First-principles data

1. O vacancy decorated with NH near the interface of amorphous SiO$_{2}$ on amorphous InGaZnO$_{4}$, depth in a-InGaZnO$_{4}$ = 1.3 Å, relative to interface 1: HSE (remark: one site in one model; a lower structure may be missing; the passivant doesn't stay bonded at the defect; includes a wider rearrangement of the stack; not checked against measurements) binding energy (positive if bound) relative to a free NH radical (charge +2 before and after) 1.72 eV